Computed values

We ran PBEsol on HfSi3O8 (space group C2/m) ([010]–[100] shear strain: +0.75%) and found that its mean distance to the nearest neighbour is 1.808 Å, its shortest distance from O to its first shell of neighbours is 1.757 Å and its longest distance from O to its first shell of neighbours is 1.903 Å.
We ran r²SCAN on K5NaSe3 (space group P-62m) and found that its volume is 36 Å³ per atom.
We ran PBE on PtCoB2 (space group P21/m) and found that its mean distance from the Pt site to its 7 nearest neighbours is 2.358 Å.
When the magnesium zinc oxide Mg2ZnO3 (space group I4/mmm) ((001) in-plane biaxial strain of -1.6%) is calculated with SevenNet-0 (machine-learned potential), the energy relative to the unstrained cell is 4.277 meV/atom and the mean in-plane stress, positive in tension is -4.506 GPa.